optB88-vdW gives Sn2HfSiO8 (Cmm2) a calculated E_g of 2.16 eV.